| crystal | space group | system | method | remark | result |
|---|---|---|---|---|---|
| Ge(100)-(2×1), with one F on each dimer atom | - | etch step (*Ge)2GeF2 + HF(g) → (*Ge)GeF3 + *GeH (HF breaking the Ge-Ge back bond; once the site has reacted with 1 F2), 1.28 nm² cell | HSE06-D3(BJ)//r2SCAN+rVV10 with a ωB97M-V cluster correction | not checked against measurements | E_ads of the reactant (negative if bound) -0.49 eV; reaction energy from separated reactants to product -0.02 eV |
| the gas-phase reaction [La(SMe)3]2 → 2 La(SMe)3 | - | - | a collision-limit estimate on CCSD(T)//PBE0-D3(BJ) | not checked against measurements | log10 of the upper limit to the high-pressure-limit rate constant (s⁻¹) at 200 °C -12.6; log10 of the upper limit to the high-pressure-limit rate constant (s⁻¹) at 300 °C -7.1; log10 of the upper limit to the high-pressure-limit rate constant (s⁻¹) at 400 °C -3.3 |
| a-InGaZnO (In:Ga:Zn = 1:3:2) | - | Ga atom (bonded to 4 O; 3.91 Å from the defect) at interstitial H (charge -1; as H on metal; nearest metals Zn at 1.7 Å, Zn at 1.7 Å, Zn at 2.4 Å, Zn at 3.1 Å and In at 3.1 Å) | LAK on r2SCAN geometries | such values missed their lab check; a learned potential made the glass; usually not the lowest form at this charge | nuclear quadrupole coupling constant C_Q of ⁷¹Ga 16.1 MHz |
| a-InGaZnO (In:Ga:Zn = 2:1:1) | - | Ga atom (bonded to 4 O; 3.32 Å from the defect) at interstitial H (charge -1; as H on metal; nearest metals In at 1.9 Å, In at 2.0 Å, Ga at 3.2 Å, Ga at 3.3 Å and In at 3.3 Å) | LAK on r2SCAN geometries | such values missed their lab check; a learned potential made the glass; usually not the lowest form at this charge | nuclear quadrupole coupling constant C_Q of ⁷¹Ga -8.2 MHz |
| β-Si3N4(0001) with 6.0 OH and 6.0 NH per nm² | - | reaction O-H* + MoO2(acac)2 → O-MoO(OH)(acac)2* (MoO2(acac)2 = bis(acetylacetonato)dioxomolybdenum), 1.50 nm² cell | ωB97M-V//r2SCAN+rVV10 | not checked against measurements; the slab has a lower form | energy of the adsorbed products relative to the separated reactants -0.58 eV |
| amorphous In-Ga-Zn oxide (In:Ga:Zn = 2:2:1) | - | O atom (neighbours Ga at 1.83 Å (which has 4 O), In at 2.03 Å (5 O), In at 2.26 Å (5 O); 2.41 Å from the defect) at interstitial H (charge -1; as H on metal; nearest metals Ga at 1.8 Å, In at 1.9 Å, Ga at 2.8 Å, In at 3.1 Å and In at 3.3 Å) | r2SCAN ΔSCF | not checked against measurements; a learned potential made the glass; usually not the lowest form at this charge; without the cell's charged background, about 0.2 eV higher per unit of positive charge | O 1s core-level shift (CLS) from the mean O binding energy in the pristine film -0.89 eV |
| a-InGaZnO (In:Ga:Zn = 1:1:2) | - | O atom (bonded to 1 In, 1 Ga and 1 Zn at 1.82 to 2.03 Å), defect-free, quenched sample 2 | LAK on r2SCAN geometries | such values missed their lab check; a learned potential made the glass | NQCC C_Q for ¹⁷O 4.30 MHz |
| the gas-phase dissociative ionization e⁻ + H2S → SH⁺ + H + 2 e⁻ | - | - | CCSD(T)//ωB97X-D3(BJ) | not checked against measurements | 0 K thermochemical threshold energy 14.19 eV |
| hydroxylated α-Al2O3(0001) slab bearing 15.3 bridging OH per square nanometer of surface | - | band of the O-H stretch of OH bonded to two Al (the lower in wavenumber of 2 such; one mode per cell) at the reacting site before the step O-H* + SiMe2(NMe2)2 → O-SiMe2(NMe2)* + HNMe2, 1.4 nm² cell | PBEsol | - | mean internuclear distance r of the bonds taking part in the stretch 0.973 Å |
| Pd at the Σ5 (210)[001] symmetric tilt grain boundary in fcc Cu | - | one solute atom per 0.86 nm² | RPBE | only its sign in r2SCAN was checked against measurements | effect of solute on work of separation, per solute atom, Rice-Wang (positive = cohesion-enhancing, negative = embrittling), without solute rearrangement to other surface sites 0.25 eV |
| a-InGaZnO (In:Ga:Zn = 2:3:1) | - | O atom (of those within 4 Å) whose 1s level changes most at interstitial H (charge -1) | LAK ΔSCF on r2SCAN geometries | not checked against measurements; a learned potential made the glass; some sites include a lasting rearrangement of the glass; most sites probably have a lower form | O 1s XPS BE shift variability between sites (1 SD, n = 8) 0.46 eV |
| CH4* → CH3* + H* on Al/Co-terminated CoAl(110) | - | - | optB88-vdW//rev-vdW-DF2 | the same calculation in rev-vdW-DF2 missed its lab check | activation energy (E_a) relative to the adsorbed reactant state 0.71 eV; transition-state energy referenced to the vapor-phase reactant 0.56 eV |
| glassy InGaZnO4 | - | O atom (bonded to 2 In, 1 Ga and 1 Zn; 2.90 Å from the defect) at interstitial H (charge -1; as H on metal; nearest metals Zn at 1.7 Å, In at 1.8 Å, Ga at 2.9 Å, Zn at 3.0 Å and In at 3.2 Å) | HSE06 on r2SCAN geometries | such values missed their lab check; a learned potential made the glass; usually not the lowest form at this charge; includes a lasting rearrangement of the glass | NQCC C_Q for ¹⁷O -2.59 MHz |
| 4H-silicon carbide | - | interstitial H next to a P atom occupying a Si lattice site (H_i–P_Si), on the hexagonal site of Si, net spin 0 μB at charge +2 and 1 μB at charge +1, in a metastable form at charge +2 | HSE06 | one charge is never the lowest (negative U); the pair isn't bound at some charges; one vibration describes it poorly; such values missed their lab check | Huang–Rhys factor on the q = +2 potential energy surface, starting from the q = +1 structure 12; effective phonon energy at charge +2, +2/+1 configuration coordinate 119 meV; effective phonon energy at charge +1, +2/+1 configuration coordinate 112 meV |
| diamond cubic Si | Fd-3m | interstitial Ir, charge 0, spin 1/2, about Cs symmetry, nucleus: Si with 4 Si at 2.35 to 2.37 Å, 3.8 Å from the atom with the most spin, mean of 2 alike | HSE06 | the isotropic part lacks core polarization | ²⁹Si isotropic hf coupling (A_xx + A_yy + A_zz)/3 -15.8 MHz; ²⁹Si anisotropic hyperfine parameter b (with A∥ = a + 2b) -2.03 MHz |
| gaseous Rh(C2H4)(CO) | - | name: carbonyl(ethylene)rhodium | ωB97M-V//ωB97X-D3(BJ) | - | ΔE for anion relaxation from the neutral equilibrium structure -0.17 eV |
| Si2N2O | Cmc21 | O on N's site next to a vacancy of N, charge -1, spin 1/2, about C1 symmetry | PBEsol on HSE06 geometries | - | net spin magnetization summed over all N sites 0.20 electrons; net spin magnetization summed over all O sites 0.12 electrons; net spin magnetization summed over all Si sites 0.68 electrons |
| amorphous SiO2 with 4.1 OH per nm² | - | etch step (*O)Si(OH)3 + H2O(g) → *OH + Si(OH)4(g) (H2O breaking the last Si-O back bond, with a neighbouring group of the surface as the proton's relay; once the site has reacted with 2 H2O), at the Si that starts bonded to O at 1.62, O at 1.63, O at 1.63 and O at 1.63 Å, whose 1.63 Å bond breaks, 1.45 nm² cell | r2SCAN+rVV10 | one patch of a glass that a learned potential made; one site of one small amorphous model; the surface is metastable, as it has a lower form | slab valence band maximum (VBM) including surface states, relative to vacuum, before reaction -7.85 eV; lowest unoccupied level of the slab relative to the vacuum level before reaction -1.60 eV; highest occupied orbital energy ε_HOMO of the slab relative to E_vac (post-step, any volatile product removed) -7.96 eV; bottom of the slab's unoccupied states relative to vacuum at the end of the step, with any evolved gas removed -1.71 eV |
| native cobalt oxide, modelled as wurtzite CoO(0001) with 5.7 bridging OH/nm² | - | inhibitor layer of butanethiol (bound by BuSH + OH* → C4H9S* + H2O), 1.40 nm² cell | rev-vdW-DF2//r2SCAN+rVV10 | r2SCAN+rVV10 missed its lab check on layers' densities and losses; this method nearly closes the oxide's gap | reaction energy per molecule for raising the grafting density from 0 to 0.7 nm⁻² -0.94 eV; reaction energy per molecule for raising the grafting density from 0.7 to 1.4 nm⁻² -0.93 eV; reaction energy per molecule for raising the grafting density from 1.4 to 2.1 nm⁻² -0.96 eV; reaction energy per molecule for raising the grafting density from 2.1 to 2.8 nm⁻² -0.92 eV; reaction energy per molecule for raising the grafting density from 2.8 to 3.6 nm⁻² -0.42 eV; reaction energy per molecule for raising the grafting density from 3.6 to 4.3 nm⁻² -1.04 eV |
| ordered inverse spinel zinc orthostannate | P4_122, #91 | Bi atom occupying a Zn lattice site (Bi_Zn), on the 4c site with 4 O neighbours at a mean 1.99 Å, in the growth that favours it most, with chemical potentials relative to the elements of 0 eV for Bi and -1.03 eV for Zn | r2SCAN with HSE06 band edges | not converged with the cell's size; an unsure finite-size correction; not checked against measurements | formation energy in the +3 charge state with the Fermi level at the valence band maximum -2.62 eV |
| added Sn atom in a-W4N | - | relaxed from the largest voids, mean over sites | RPBE on r2SCAN geometries | the same calculation in r2SCAN missed its lab check; a learned potential made the glass; other atoms move most in some hops; single hops understate the barrier to diffusion | min E_m (single hop) 2.12 eV; saddle-point energy of the lowest-barrier hop relative to bulk Sn 4.24 eV |
| bare WC(0001), ending in W | - | - | PBEsol on r2SCAN+rVV10 geometries | - | electron work function 5.04 eV |
| all-amorphous HfO2-on-InGaZn4O7 stack | - | model's 4 O atoms bonded to two Zn and one Ga in the amorphous InGaZn4O7 in a stack | PBEsol on HSE06 geometries | atoms' shifts narrowly missed their lab check; one small model of the interface | average initial-state oxygen 1s core-level binding energy shift with respect to the mean line position within the amorphous InGaZn4O7 -0.28 eV; minimum initial-state O 1s core-level shift relative to the mean line inside the amorphous InGaZn4O7 -0.46 eV; highest initial-state O 1s CLS from the average line in the interior of the amorphous InGaZn4O7 -0.14 eV |
| bare MgO(100) surface | - | surface Mg atom (bonded to 5 O; level with the surface's top heavy atom; one of 16 alike) | PBEsol ΔSCF on r2SCAN+rVV10 geometries | its calibration, in a metal, may not carry over | magnesium 2p3/2 ionisation energy referred to the vacuum level and calibrated against one measured line 53.75 eV |